DFT results

crystal	space group	case	method	remark	magnetic moment per atom [μ_B/atom]	observed
LiBiMnO4	#74	-	PBE+U	-	0.0	-
FeNiB	Ima2	+3.6% biaxial strain in the (001) plane	DFT (PBEsol)	-	0.7	-
alpha-manganese sulphate	-	FM spin arrangement	r²SCAN+rVV10	-	0.8	-
manganese aluminium boride MAB phase	-	-	DFT (PBE)	-	0.1	-
KTiSe2	R3m	-4.5% biaxial strain in the (0001) plane, other dimensions held	DFT (r2SCAN)	-	0.2	-
Na8Ag6Mn2O9	P-3	-	PBE+U	-	0.0	-
Fe	I4/mmm	+1% biaxial strain in the (001) plane	SCAN	-	0.0	Fe (bct, I4/mmm): saturation moment per atom = 2.2 μB (40 K, 0.8 nm film on MgO(001), Au capped, polarised neutron reflection)
NiCuAl	#216	with the lattice vectors of PtCuAl	DFT (PBEsol)	-	0.0	-
PdCo	#164	-3% equibiaxial strain in (0001)	DFT (PBE)	not the ground state	0.0	unstrained PdCo (phase not stated): saturation moment per atom = 1.16 μB
EuHgCl4	#88	-	PBE+U	-	1.2	-
T′-Nd2CuO4	I4/mmm	-	DFT (PBE)	-	0.8	-
Ag4NiF7	#216	-	DFT (r2SCAN)	-	0.2	-